ωB97M-V//r2SCAN+rVV10 run on amorphous HfO2 film surface with an areal OH density of 6.7/nm², tetrakis(dimethylamido)zirconium adsorbed, 1.19 nm² cell (remark: not checked against measurements; one patch of a glass that a learned potential made) finished: molecular adsorption energy (negative if bound) = -1.01 eV
optB88-vdW//r2SCAN+rVV10 run on amorphous Al2O3 film surface with an areal OH density of 7.2/nm², diethyl disulfide adsorbed, 1.11 nm² cell (remark: not checked against measurements; one patch of a glass that a learned potential made; the slab has a lower form) finished: molecular adsorption energy (negative if bound) = -1.26 eV
rev-vdW-DF2//r2SCAN+rVV10 run on clean platinum (111) surface, MoCl5 adsorbed on a full inhibitor layer of 3-hexyne (bound by hexyne → C6H9* + ½ H2; 3.0 per nm²), 1.67 nm² cell (remark: not checked against measurements; the adsorbed precursor is ionized, so this holds only at about one per cell) finished: molecular adsorption energy (negative if bound) = -1.38 eV
r2SCAN+rVV10 run on clean ruthenium (0001) surface, (cyclopentadienyl)tris(dimethylamido)hafnium adsorbed on a full inhibitor layer of butanal (bound by butanal → C4H7O* + ½ H2; 3.8 per nm²), less one molecule per cell,, 1.57 nm² cell (remark: not checked against measurements; the inhibitors move aside, over an unknown barrier) finished: molecular adsorption energy (negative if bound) = -0.96 eV
rev-vdW-DF2//r2SCAN+rVV10 run on amorphous Ta2O5 film surface with an areal OH density of 4.7/nm², HfCl4 adsorbed on a full inhibitor layer of aniline (bound by aniline + OH* → C6H6N* + H2O; 3.9 per nm²), less one molecule per cell,, 1.27 nm² cell (remark: not checked against measurements; one patch of a glass that a learned potential made; the slab has a lower form) finished: molecular adsorption energy (negative if bound) = -0.85 eV
rev-vdW-DF2//r2SCAN+rVV10 run on bare TiN(100), RuO4 adsorbed on a full inhibitor layer of isopropanol (bound by iPrOH → C3H7O* + ½ H2; 5.0 per nm²), 1.78 nm² cell (remark: not checked against measurements) finished: molecular adsorption energy (negative if bound) = -3.79 eV
r2SCAN+rVV10 run on amorphous Si3N4 slab with NH2 and NH densities of 4.3 and 4.3 nm⁻² bearing the N-MoOF3* species left when MoOF4 reacts with N-H* and gives off HF, H2 adsorbed, 1.16 nm² cell (remark: not checked against measurements; one patch of a glass that a learned potential made; the slab has a lower form) finished: molecular adsorption energy (negative if bound) = -0.08 eV
rev-vdW-DF2//r2SCAN+rVV10 run on amorphous SiO2 film surface with an areal OH density of 4.1/nm², bis(ethylcyclopentadienyl)ruthenium adsorbed on a full inhibitor layer of HCOOH (bound by HCOOH + OH* → CHO2* + H2O; 4.1 per nm²), 1.45 nm² cell (remark: not checked against measurements; one patch of a glass that a learned potential made; the slab has a lower form) finished: molecular adsorption energy (negative if bound) = -0.72 eV
optB88-vdW//r2SCAN+rVV10 run on model native oxide of W: a-WO3, 4.1 OH nm⁻², bis(ethylcyclopentadienyl)ruthenium adsorbed on a full inhibitor layer of acetic acid (bound by AcOH + OH* → C2H3O2* + H2O; 3.4 per nm²), less one molecule per cell,, 1.46 nm² cell (remark: not checked against measurements; its electronic state is in doubt; one patch of a glass that a learned potential made) finished: molecular adsorption energy (negative if bound) = -1.27 eV
optB88-vdW//r2SCAN+rVV10 run on clean molybdenum (110) surface, MoOF4 adsorbed on a full inhibitor layer of (dimethylamino)trimethylsilane (bound by SiMe3(NMe2) → SiC5H14N* + ½ H2; 2.0 per nm²), 1.54 nm² cell (remark: not checked against measurements; the inhibitors move aside, over an unknown barrier) finished: molecular adsorption energy (negative if bound) = -3.16 eV
optB88-vdW//r2SCAN+rVV10 run on amorphous MoO3 with 4.1 × 10¹⁴ OH/cm² (model of Mo native oxide), MoO2Br2 adsorbed, 1.46 nm² cell (remark: not checked against measurements; one patch of a glass that a learned potential made) finished: molecular adsorption energy (negative if bound) = -0.99 eV
rev-vdW-DF2//r2SCAN+rVV10 run on Si(100)-(2×1) with two H per dimer, one on each dimer atom, Hf(NO3)4 adsorbed, 1.18 nm² cell (remark: not checked against measurements; a lower, reacted state exists) finished: molecular adsorption energy (negative if bound) = -0.48 eV
rev-vdW-DF2//r2SCAN+rVV10 run on clean tungsten (110) surface, Hf(NO3)4 adsorbed on a full inhibitor layer of bis(dimethylamino)dimethylsilane (bound by SiMe2(NMe2)2 → SiC4H12N* + C2H6N*; 1.3 per nm²), 1.48 nm² cell (remark: not checked against measurements; the adsorbed precursor is ionized, so this holds only at about one per cell) finished: molecular adsorption energy (negative if bound) = -0.88 eV
optB88-vdW//r2SCAN+rVV10 run on amorphous TiO2 film surface with an areal OH density of 4.1/nm², HfCl4 adsorbed on a full inhibitor layer of acetic acid (bound by AcOH + OH* → C2H3O2* + H2O; 4.1 per nm²), less one molecule per cell,, 1.46 nm² cell (remark: not checked against measurements; one patch of a glass that a learned potential made) finished: molecular adsorption energy (negative if bound) = -1.19 eV
rev-vdW-DF2//r2SCAN+rVV10 run on bare Cu(111), bis(cyclopentadienyl)cobalt adsorbed on a full inhibitor layer of acetylacetone (enol) (bound by Hacac → C5H7O2* + ½ H2; 2.7 per nm²), 1.48 nm² cell (remark: not checked against measurements; the inhibitors move aside, over an unknown barrier) finished: molecular adsorption energy (negative if bound) = -0.66 eV
optB88-vdW//r2SCAN+rVV10 run on Cu2O(100) model of the Cu native oxide, with 5.6 bridging OH sites per nm², tetrakis(dimethylamido)hafnium adsorbed on a full inhibitor layer of bis(dimethylamino)dimethylsilane (bound by SiMe2(NMe2)2 + H* → SiC4H12N* + C2H7N; 1.4 per nm²), less one molecule per cell,, 1.43 nm² cell (remark: not checked against measurements) finished: molecular adsorption energy (negative if bound) = -1.60 eV
rev-vdW-DF2//r2SCAN+rVV10 run on clean C54-TiSi2(001), pyridine adsorbed, 1.57 nm² cell (remark: not checked against measurements; the slab has a lower form) finished: molecular adsorption energy (negative if bound) = -1.46 eV
r2SCAN+rVV10 run on hydroxylated monoclinic ZrO2(-111), with 4.5 bridging OH per nm², bis(ethylcyclopentadienyl)ruthenium adsorbed on a full inhibitor layer of butylphosphonic acid (bound by BuPO3H2 + OH* → PC4H10O3* + H2O; 4.5 per nm²), less one molecule per cell,, 1.33 nm² cell (remark: not checked against measurements; the reference layer relaxed to a lower form) finished: molecular adsorption energy (negative if bound) = -0.97 eV